non-crystalline Ga-Zn oxide of metal composition Ga:Zn = 2:1, O atom (bonded to 2 Ga and 1 Zn; 3.85 Å from the defect) at an O vacancy (charge +2; the missing O was bonded to 2 Ga and 1 Zn; nearest metals Ga at 1.9 Å, Ga at 2.2 Å, Zn at 2.5 Å, Ga at 3.4 Å and Ga at 3.5 Å) by LAK on r2SCAN geometries (remark: such values missed their lab check; a learned potential made the glass) → ¹⁷O quadrupole coupling C_Q (eQV_zz/h) 4.85 MHz
gaseous WHEt5, name: pentaethylhydridotungsten by ωB97X-D3(BJ) → zero-point energy correction 9.181 eV
monoclinic (P21/c) ZrO2 with Na on 6.25% of the cation sites and compensating vacancies on 4.69% of the O sites, stress-free, one quasi-random Zr30Na2O61 cell by DFT-LDA (remark: not checked against measurements) → shortest pseudocubic lattice parameter 5.103 angstrom, intermediate pseudocubic lattice parameter 5.166 angstrom, largest of the three pseudocubic cell lengths 5.267 angstrom
hydroxylated α-cristobalite SiO$_{2}$(101) (single silanols, 4.9 OH/nm²), band of the skeletal bend at CH bonded to two C and Hf (mixed with the skeletal bend at C bonded to three C and Hf; Hf-C stretch of CH bonded to two C and Hf; the 3rd highest in wavenumber of 3 such; one mode per cell) at the reacting site after the step O-H* + Hf(MeCp)2Me(OMe) → O-Hf(MeCp)Me(OMe)* + MeCpH, 1.6 nm² cell by DFT (PBEsol) (remark: such values missed their lab check in r2SCAN+rVV10; the product may have lower forms) → harmonic normal-mode frequency 347 cm⁻¹
bare tetragonal SrTiO3(001), SrO-ended, ordered monolayer of the amine C6H7N (R-NH2 → RNH2*, R = phenyl), 4.95 molecules per nm², 3 per cell by BEEF-vdW on rev-vdW-DF2 geometries (remark: not checked against measurements; protons moved, so the layer isn't quite the equation's product) → monolayer formation energy per molecule from the uncoated substrate and the vapor (negative values favorable) -0.67 eV
[Ge(OH)$_{5}$]⁻ + C$_{6}$H$_{5}$NO$_{2}$ = [Ge(C$_{6}$H$_{4}$NO$_{2}$)(OH)$_{4}$]⁻ + H$_{2}$O (aqueous), ligand, in any protonation state: picolinate by ωB97M-V/C-PCM//B3LYP-D4 with no outer waters (remark: not checked against measurements, and ωB97M-V/SMD's mean absolute error on binding constants is 9.3 log units) → log K$_{eq}$ at 25 °C 7.3
gas-phase protolysis TaH3Cp2 + N2H4 → TaH2(NH2NH)Cp2 + H2 by r2SCAN-D4//ωB97X-D3(BJ) (remark: the same calculation in ωB97M-V missed its lab check on transition metals' reaction enthalpies) → Δ$_{r}$H(298 K) 6.7 kJ/mol
hydroxylated (0001) surface of hexagonal La$_{2}$O$_{3}$ with 10.0 OH groups per nm², F atom (in F5W; bonded to W, and to 2 La of the surface) of the adsorbed product of the step O-H* + WF6 → O-WF5* + HF, coverage 0.83 per nm² by r2SCAN on r2SCAN+rVV10 geometries (remark: one of several forms of this termination; the surface is metastable, as it has a lower form; the product may have lower forms; a little less sure, as it converged slowly) → F Bader charge (core-hole state, incl. hole charge) -0.04 e, number of electrons gained by the adsorbate on core-hole formation from Bader analysis, which overestimates the charge transfer 0.20
TiN(001)–amorphous Al$_{2}$O$_{3}$–TiN(001) junction, O on N's site (4.2 Å into the electrode from the electrode's outer plane; nearest its centre are O at 0.0 Å, Ti at 2.2 Å and Ti at 2.2 Å) in a stack by PBEsol on r2SCAN geometries (remark: atoms' shifts narrowly missed their lab check; one small model of the interface; the stack has a lower, rebuilt form) → defect-induced Ti 2p core-level binding energy shift (initial-state approximation, mean of 6 atoms at 2.2 Å from the defect centre) 0.02 eV, defect-induced N 1s core-level binding energy shift (initial-state approximation, mean of 10 atoms at 3.0 Å from the defect centre) 0.05 eV
a 5-atom Ta cluster on Pt(111), unreacted with the surface by DFT (PBEsol) (remark: the same calculation in r2SCAN+rVV10 missed its lab check; rests on an intact structure that is metastable against reacting with the surface) → flat-lying to heaped or upright conversion energy 0.78 eV
initially bare cubic TaN(100), then modified (added Cl: 1.3 per nm²), recoil ejection of Cl from the surface, kick along the outward normal to the Cl atom, which has 1 Cl-Ta bond to the surface and is outermost, 0.77 nm² cell at 0 K, one trajectory after a recoil of 4.672 eV by r2SCAN molecular dynamics (remark: the fragment may still share charge with the slab where its flight was stopped) → restoring force F acting on the recoiling Cl atom at 10.37 fs 1.96 eV/Å, restoring force F acting on the recoiling Cl atom at 22.63 fs 1.70 eV/Å, restoring force F acting on the recoiling Cl atom at 36.84 fs 1.14 eV/Å, restoring force F acting on the recoiling Cl atom at 50.3 fs 0.70 eV/Å, restoring force F acting on the recoiling Cl atom at 67.14 fs 0.48 eV/Å
non-crystalline In-Ga oxide of metal composition In:Ga = 1:5, Ga atom (bonded to 4 O; 3.67 Å from the defect) at an O vacancy with one H 3.0 Å away (charge -1; as H on metal; the missing O was bonded to 3 Ga; the metals nearest to the vacant site are Ga at 1.4 Å, Ga at 1.7 Å, Ga at 2.2 Å, Ga at 3.5 Å and Ga at 3.5 Å) by HSE06 on r2SCAN geometries (remark: such values missed their lab check; a learned potential made the glass; metals trap two of the electrons, and in HSE06 such forms are almost never as stable as charge +1; includes a lasting rearrangement of the glass) → C_Q(⁷¹Ga) -12.9 MHz
hydroxylated bixbyite Y$_{2}$O$_{3}$(111) surface with 3.1 bridging OH groups per nm², O atom (in CHO2; bonded to C, and to Y of the surface) of reacted HCOOH (split into CHO2 (on Y) and H (on O)), coverage 0.52 per nm² by r2SCAN ΔSCF on r2SCAN+rVV10 geometries (remark: not checked against measurements; other products may be lower) → O 1s core-electron binding energy shift (ΔCEBE) relative to O bound to C in an isolated HCOOH molecule -2.60 eV, ΔBE_initial(O 1s) vs. O bonded to C in HCOOH(g) -0.77 eV, O 1s BE shift due to final-state effects, referenced to O bound to C in HCOOH vapor -1.83 eV
Si$_{0.5}$Ge$_{0.5}$(100)-(2×1) with one H per dimer atom and 4.9 F per nm² substituted for H, recoil ejection of Ge from the surface, kick along the outward normal to the Ge atom, which has 2 Ge-Si and 1 Ge-Ge bonds to the surface and lies 2.62 Å below the highest atom, 1.22 nm² cell at 0 K, one trajectory after a recoil of 7.486 eV by r2SCAN molecular dynamics → restoring force F acting on the recoiling Ge atom at 11.8 fs 2.40 eV/Å, restoring force F acting on the recoiling Ge atom at 23.8 fs 3.33 eV/Å, restoring force F acting on the recoiling Ge atom at 38.8 fs 3.25 eV/Å, restoring force F acting on the recoiling Ge atom at 56.8 fs 2.05 eV/Å, restoring force F acting on the recoiling Ge atom at 79.3 fs 1.10 eV/Å, restoring force F acting on the recoiling Ge atom at 104.8 fs 0.69 eV/Å
SiI$_{3}$N(CH$_{3}$)$_{2}$ adsorbate on the Si termination of HfSi(210) (axis convention b < c < a) by detailed balance with unit sticking on r2SCAN+rVV10//rev-vdW-DF2 (remark: the same calculation in rev-vdW-DF2 missed its lab check on binding energies; an adsorbate has partly split; some starts fell apart, so it may be short-lived) → log10 of the desorption rate constant in s⁻¹ at 200 °C -8.0, log10 of the desorption rate constant in s⁻¹ at 300 °C -3.6, log10 of the desorption rate constant in s⁻¹ at 400 °C -0.5
Hf(NH3)Cp adsorbed on Hf/N-terminated HfN(100) by optB88-vdW//rev-vdW-DF2 (remark: the same calculation in rev-vdW-DF2 missed its lab check; some starts fell apart, so it may be short-lived) → formation energy relative to Hf(s), CH$_{4}$(g), NH$_{3}$(g) and H$_{2}$(g) 4.23 eV
gas-phase ligand-exchange reaction AlH$_{2}$(C$_{2}$H$_{5}$) + SiH$_{4}$ → AlH$_{3}$ + SiH$_{3}$CH$_{2}$CH$_{3}$ by transition-state theory with Eckart tunneling on r2SCAN-D4//ωB97X-D3(BJ) (remark: not checked against measurements) → log₁₀[k$_{∞}$(100 °C)/(cm³ molec⁻¹ s⁻¹)] -24.6, log₁₀[k$_{∞}$(200 °C)/(cm³ molec⁻¹ s⁻¹)] -22.3, log₁₀[k$_{∞}$(300 °C)/(cm³ molec⁻¹ s⁻¹)] -20.8, log₁₀[k$_{∞}$(400 °C)/(cm³ molec⁻¹ s⁻¹)] -19.7
amorphous In-Ga oxide (In:Ga = 3:1), In atom (neighbours O at 2.08, 2.13, 2.14 and 2.16 Å; H at 1.85 Å; nearest metal In at 3.26 Å; 1.85 Å from the defect) at an O vacancy holding one H (charge +1; as H on metal; the missing O was bonded to 4 In; nearest metals In at 1.9 Å, In at 2.3 Å, In at 2.6 Å, In at 2.8 Å and In at 3.3 Å) by r2SCAN ΔSCF (remark: not checked against measurements; a learned potential made the glass; without the cell's charged background, about 0.2 eV higher per unit of positive charge) → In 3d core-level binding energy shift relative to the In average in the defect-free film 0.35 eV
F-43m ZnSe with [As_Se] = 1.4×10²¹ cm⁻³ (6.25% of Se sites), periodic array of neutral dopants, at the undoped r2SCAN lattice, no spin-orbit coupling by HSE06 on r2SCAN geometries (remark: not checked against measurements) → doping shift ΔE$_{v}$ of the lowest-energy component of the split VB edge -0.497 eV, weight of the lowest split VBM level in the spectral function 17 %, change in energy with doping of the next-to-lowest level arising from valence band edge splitting 0.315 eV, weight of the second-lowest split VBM level in the spectral function 81 %
added Ir atom in a-La$_{2}$Si$_{2}$O$_{7}$, Fermi level at mid-gap by r2SCAN meta-GGA (remark: not checked against measurements; a learned potential made the glass) → lowest-energy charge state 1 e
a shorted capacitor of tetragonal (P4mm) PbZr0.5Ti0.5O3 (001) between Ni-ended NiAl(001) electrodes, 16 cation planes thick, ending in (Zr,Ti)O2 below and PbO above, ordered alloy, CsCl-type NiAl strained to fit the film, abrupt single-domain model, polarized toward the top interface by r2SCAN+rVV10 (remark: not checked against measurements) → thickness-direction zero-field polarization of the structure midway through the film 80.2 μC/cm², electric displacement field (D) at the film midplane 79.0 μC/cm², out-of-plane strain ε$_{33}$ at the film's midplane (reference: bulk at the same in-plane lattice) -0.3 %, mean out-of-plane polar cation–anion displacement δ$_{z}$ in the bulk crystal 0.42 angstrom
amorphous phase of In-Ga-Zn-O with 10:1:1 cation stoichiometry, O atom (bonded to 2 In and 2 Zn at 2.01 to 2.20 Å), defect-free, quenched sample 6 by LAK on r2SCAN geometries (remark: such values missed their lab check; a learned potential made the glass; the sign means little, as η is near 1) → ¹⁷O quadrupole coupling C_Q (eQV_zz/h) 2.28 MHz
AlCl3 adsorbed on the Al-terminated (110) face of Al3Ta after preadsorption of 3.6 N(CH3)2 species per nm², 1.4 nm² cell by rev-vdW-DF2 → shortest Al-Ta distance (adsorbate Al, surface Ta) 2.73 angstrom, shortest bond from adsorbate Al to surface Al 2.85 angstrom, shortest Cl-Al distance (adsorbate Cl, surface Al) 2.44 angstrom, maximum Al–Cl bond distance in the adsorbate 2.39 angstrom
(2×2)-O/Ir(111), 0.25 ML in fcc hollow sites, band of the bend of CH bonded to two C and Ir (the 6th highest in wavenumber of 6 such; 3 modes per cell) at the reacting site after the step RuCp2 → Ru(C5H5)* + C5H5*, 1.0 nm² cell by rev-vdW-DF2 (remark: such values missed their lab check in r2SCAN+rVV10; the product may have lower forms) → intensity-weighted band center in the harmonic approximation 841 cm⁻¹
free-standing (001) slab of tetragonal (P42/nmc) HfO$_{2}$ with 6 cation layers, indexed on a 3.6 × 3.6 × 5.2 Å cell, with 4 H2O taken up on each face per 25 Å² cell by r2SCAN on r2SCAN+rVV10 geometries (remark: the same calculation in r2SCAN+rVV10 missed its lab check; the bare film is only metastable; it may have no barrier to the lower form; only metastable) → binding energy per adsorbed H$_{2}$O relative to the pristine film (negative for favorable binding) -0.898 eV
CHCCHCHCHC* → CHCHCHC* + CHC* on the Ni/Si-terminated NiSi(010) surface (b < a < c) by rev-vdW-DF2 (remark: the surface itself rearranges; a much lower path may exist) → TS bond distance of the cleaving C–C bond 2.22 angstrom, magnitude of the TS imaginary frequency with the slab atoms held fixed 169 cm⁻¹, net atomic Bader charges summed over the adsorbate in the transition state -3.76 e, zero-point vibrational energy correction to the forward reaction barrier -0.09 eV
monoclinic HfO2(010) between Mo(110) electrodes with 5.6 more O per nm², Hf atom (bonded to 6 O at 2.05 to 2.26 Å and 1 N at 2.09 Å; bonded to the added N; 3.2 Å into the monoclinic HfO2(010) from the electrode's outer plane) at N on O's site (1.7 Å into the monoclinic HfO2(010) from the electrode's outer plane) in a stack by LAK ΔSCF on r2SCAN geometries (remark: atoms' shifts narrowly missed their lab check; one small model of the interface; the oxide's binding energies are probably too high) → shift in Hf 4f core-electron binding energy (CEBE) on going from HfF$_{4}$ gas (vacuum-level zero) to the solid (Fermi-level zero) -9.04 eV
underdense amorphous InGaZnO$_{4}$ of density 5.24 g/cm³, O atom (neighbours Ga at 1.82 Å (which has 4 O), In at 2.10 Å (4 O), In at 2.12 Å (5 O); 3.36 Å from the defect) at an O vacancy with one H 3.8 Å away (charge 0; as H on metal; the missing O was bonded to 1 In and 2 Zn; the metals nearest to the vacant site are Zn at 1.8 Å, In at 1.9 Å, Zn at 2.1 Å, Zn at 2.5 Å and Zn at 3.2 Å) by LAK on r2SCAN geometries (remark: a learned potential made the glass; this form is never the stable one in HSE06) → N$_{s}$↑ − N$_{s}$↓ in the atom's PAW sphere 0.006 electrons, n$_{p}$↑ − n$_{p}$↓ within the atomic PAW sphere 0.057 electrons
lone Ag ad-atom directly on NiAl(110), with no layer in between by transition-state theory on r2SCAN+rVV10 (remark: this method missed its lab check on barriers) → single-path hopping rate in the second most favorable direction at 25 °C 4.4e+06 s⁻¹, single-path hopping rate in the second most favorable direction at 100 °C 5.6e+07 s⁻¹, single-path hopping rate in the second most favorable direction at 250 °C 1e+09 s⁻¹, single-path hopping rate in the second most favorable direction at 400 °C 5.1e+09 s⁻¹
non-crystalline In-Ga oxide of metal composition In:Ga = 1:2, O atom (bonded to 3 Ga at 1.83 to 2.25 Å), defect-free, quenched sample 3 by LAK on r2SCAN geometries (remark: such values missed their lab check; a learned potential made the glass) → ¹⁷O quadrupole coupling C_Q (eQV_zz/h) 4.67 MHz
non-crystalline In-Ga oxide of metal composition In:Ga = 1:1, In atom (bonded to 5 O at 2.11 to 2.21 Å), defect-free, quenched sample 8 by LAK on r2SCAN geometries (remark: such values missed their lab check, which had only other elements; a learned potential made the glass) → nuclear quadrupole interaction constant C_Q(¹¹⁵In) 117 MHz
calcium oxide (CaO) (Fm$\bar{3}$m, no. 225), in shear on (110) along [1-10], other stresses relaxed by r2SCAN meta-GGA → d(Ca–O) of the most stretched bond at shear strain γ = 0% 2.396 angstrom, d(Ca–O) of the most stretched bond at shear strain γ = 1.4% 2.413 angstrom, d(Ca–O) of the most stretched bond at shear strain γ = 3.5% 2.441 angstrom, d(Ca–O) of the most stretched bond at shear strain γ = 7% 2.492 angstrom, d(Ca–O) of the most stretched bond at shear strain γ = 10.5% 2.549 angstrom